With HSE06 on r²SCAN geometries, we obtain for a Zn atom (bonded to 4 O; 3.39 Å from the defect) (the higher in coupling of 2 such) at an O vacancy holding one H (charge -1; as H on metal; the missing O was bonded to 1 Ga and 2 Zn; nearest metals Ga at 1.8 Å, Zn at 1.9 Å, Zn at 2.5 Å, Ga at 2.9 Å and Zn at 3.4 Å) in amorphous In-Ga-Zn-O (In:Ga:Zn = 1:3:6) (remark: such values missed their lab check; a learned potential made the glass; it may ionize in a larger cell; metals trap two of the electrons, and in HSE06 such forms are almost never as stable as charge +1) a nuclear quadrupole coupling constant C_Q of ⁶⁷Zn of 20.3 MHz.
Calculations on the Sn_Y defect in bixbyite yttria (on the Y site with 6 O neighbours at a mean 2.28 Å, net spin 0 μB at charge -1 and 1 μB at charge -2) with r²SCAN (remark: one charge is never the lowest (negative U); from an extrapolated curve; such values missed their lab check) yield an E_rel (q = -2, from the q = -1 geometry) of 1.10 eV and a mean number of phonons emitted (Huang–Rhys factor) on relaxing in charge state -2 from the charge -1 geometry of 50.
With HSE06 on r²SCAN geometries, we obtain for an O atom (bonded to 1 Ga and 3 Zn; 2.61 Å from the defect) at an O vacancy (charge +2; the missing O was bonded to 5 Zn; nearest metals Zn at 2.3 Å, Zn at 2.3 Å, Zn at 2.4 Å, Zn at 2.6 Å and Zn at 2.7 Å) in a-GaZnO (Ga:Zn = 1:5) (remark: such values missed their lab check; a learned potential made the glass; includes a lasting rearrangement of the glass) a ¹⁷O quadrupolar coupling constant C_Q of -2.79 MHz.
Calculations on the reaction O-H* + Fe(acac)3 → O-Fe(acac)2* + Hacac (first ligand exchange) on SiO2(101) surface (α-cristobalite) bearing 4.9 OH/nm² as single silanols (1.63 nm² cell) with ωB97M-V//r²SCAN+rVV10 (remark: r2SCAN+rVV10 missed its lab check on barriers; a higher saddle may lie on the way; no saddle was found) yield an activation barrier relative to the adsorbed state of 0.92 eV and an Ea,overall incl. desorption (largest energy increase from any state to a later one) of 0.92 eV.
With GGA-PBEsol, we obtain for Hf0.5Zr0.5O2 in the tetragonal P42/nmc structure with Pr replacing 6.25% of the cations, charge-balanced by vacancies on 1.56% of the O sites (stress-free, one quasi-random Hf15Zr15Pr2O63 cell) (remark: not checked against measurements; the tetragonal cell is distorted, and is tetragonal only on average) a mean electronic dielectric constant of 5.31.
With r²SCAN, we obtain for the 19 O atoms (those within 4 Å of the defect) at an O vacancy with one H 3.2 Å away (charge -1; as H on metal; the missing O was bonded to 1 In and 2 Ga; the metals nearest to the vacant site are In at 1.7 Å, Ga at 1.7 Å, Ga at 2.2 Å, Ga at 2.6 Å and Ga at 3.5 Å) in a-InGaO (In:Ga = 1:1) (remark: not checked against measurements; a learned potential made the glass; metals trap two of the electrons, and in HSE06 such forms are almost never as stable as charge +1; includes a lasting rearrangement of the glass; without the cell's charged background, about 0.2 eV higher per unit of positive charge) a mean O 1s ΔBE (initial state, same atoms, defective minus defect-free) of -0.08 eV.
Calculations on W on Hf's site next to a vacancy of O in monoclinic HfO2 (P21/c) (on the O site with 4 Hf neighbours at a mean 2.20 Å, net spin 1 μB at charge +1 and 2 μB at charge 0) with HSE (remark: such values missed their lab check) yield a FWHM at 0 K of the luminescence from electron capture by a centre of charge +1 of 0.49 eV.
With r²SCAN on HSE06 geometries, we obtain for the Ca_Ga–Sc_Ga pair in gallium(III) nitride (GaN) (charge +1, spin 1, about Cs symmetry, nucleus: N with 3 Ga at 1.96 to 1.99 Å and 1 Ca at 2.25 Å, with the most spin, mean of 2 alike) a ¹⁴N nuclear quadrupole coupling constant of 2.29 MHz and a spin density integrated over the atom's Voronoi cell of 0.584 electrons.
With HSE, we obtain for Mo-substitutional Bi in freestanding ML 2H-MoSe2 (remark: such values missed their lab check) a (-/2-) level relative to the valence band maximum of 2.06 eV, a (-/2-) level's depth below the conduction band minimum of -0.08 eV and a position of the -1/-2 defect transition level relative to E_vac of -3.67 eV.
Calculations on the gas-phase dissociation Y(NH2)(OiPr)2⁻ → Y(OiPr)2 + NH2⁻ with ωB97M-V//ωB97X-D3(BJ) (remark: not checked against measurements) yield a reaction energy for dissociation at 0 K of 3.73 eV.
Calculations on a C atom (in a molecule with no bond to the surface; bonded to O and 2 C; one of 6 alike) of intact adsorbed Ir(acac)3 on hydroxylated (0001) surface of α-Al2O3 with a bridging OH density of 15.3 nm⁻² (coverage 0.73 per nm²) with PBEsol ΔSCF on r²SCAN+rVV10 geometries (remark: not checked against measurements) yield a core-level C 1s binding-energy shift (relative to C bonded to O and 2 C in gaseous Ir(acac)3) of -0.51 eV.
Calculations on a single Hf adatom at an A step (with a square microfacet) of Au(111) with r²SCAN+rVV10 (remark: the adatom is metastable, as it's lower once it enters or rearranges the surface) yield a first-neighbor distance to Au at the foot of the step of 2.61 Å, a net Bader charge at the bottom of the step of 1.82 e and a magnitude of the Hirshfeld spin moment at the step's foot of 0.00 μ_B.